compound  space group  system  theory  result  lab value
LaWB4  Pbam  -  DFT-HSE06  calculated band gap 0.42 eV  -
Li2ScTiB6  P2/m  -  DFT-r2SCAN  formation energy -0.63 eV per atom  -
CsAsOF2  P2_12_12_1  -  DFT-r2SCAN  formation energy -2.23 eV per atom  -
β-SnSe  -  -  HSE06 with spin-orbit coupling  excess of the least direct gap over the band gap by HSE06 with spin-orbit coupling 0.11 eV; narrowing of HSE06's band gap by spin-orbit coupling 0.03 eV  -
NaSc2O3  P-3m1  spin-orbit: if heavy  DFT-r2SCAN  logarithmic mean energy of the phonons that couple in r2SCAN, with any correction for spin-orbit coupling 24.0 meV; London penetration depth without defects in r2SCAN, with any correction for spin-orbit coupling 79 nm; coherence length without defects in r2SCAN, with any correction for spin-orbit coupling 26 nm; spread of the superconducting gap over the Fermi surface in r2SCAN, with any correction for spin-orbit coupling 52 %; product of λ and the phonons' mean square energy in r2SCAN, with any correction for spin-orbit coupling 787 meV²  -
ScSbO3  R-3  carriers: holes  HSE06 with spin-orbit coupling where it matters, averaged at 300 K, over all directions  mean hole mass in HSE06 1.01 mₑ  -
Be4Pd2Se5S  P-4m2  (116) surface  DFT-r2SCAN  ionization energy 5.81 eV  -
Rb2CdZn4As4  Cmcm  -  DFT-HSE06  calculated least direct gap 1.03 eV  -
LuYGaSbO7  P4122  -  DFT-r2SCAN  formation energy -2.81 eV per atom  -
UWO6  P2_1/c  -  r2SCAN+U  magnetic moment 0.00 μB per atom  -
AlAsO4  Cmmm  -  an optimally tuned hybrid with spin-orbit coupling  calculated band gap 4.53 eV  -
Mo3GeB4  P-6m2  -  DFT-r2SCAN  density 7.99 g/cm³; energy above competing phases 116 meV/atom; states at Fermi level 0.40 per eV per atom  -
GeSiTe3  C2  temperature: 600, bands: hse06, carriers: electrons, doping: 19  strained cells' levels (r2SCAN, without spin-orbit coupling)  electrons' deformation potential 1.1 eV  -
ScNbO4  I41/a  wavelength: 193  HSE06 with independent particles  absorption coefficient at 193 nm on HSE06's bands 85.45 per μm; electronic permittivity by independent particles on HSE06's bands 4.57; Abbe number on HSE06's bands 25.3  -
Cr2C  Pnnm  -  DFT-r2SCAN  mean absorption of a small sphere in water from 400 to 700 nm 12.2 μm² per μm³  -
Th3P4-type Hf3N4  -  -  DFT-HSE06  calculated least direct gap 1.95 eV; density 13.08 g/cm³; energy above competing phases 84 meV/atom  band gap 1.8 eV (cubic (c-Hf3N4)), density 13.06 g/cm³ (cubic (c-Hf3N4))